Ca$_{2}$NaPO (P4/mmm, No. 123)
functional: DFT (PBEsol)
formation energy from the elements: -1.65 eV/atom